DFT results

Q: What does r²SCAN give for V₇Mn₈Ge (Pm3̄m, no. 221)?
A: The bulk modulus B0 is 95 GPa.